Computed values

Task: estimate the r²SCAN result for Hf$_2$ON$_2$ in P1.
Answer: atomic volume 11.8 Å³/atom